{"formula": "silicon", "case": "defect pair of the H interstitial and C at a substitutional site (H_i–C_Si), charge 0, spin 1/2, about C3v symmetry, nucleus: Si with 4 Si at 2.34 to 2.36 Å, 3.55 Å from the atom with the most spin, mean of 3 alike", "xc": "DD-PBE0 on HSE06 geometries", "remark": "the isotropic part lacks core polarization", "Si-29 contact hyperfine constant [MHz]": -32.8, "b(²⁹Si) (A∥ = a + 2b) [MHz]": -2.95}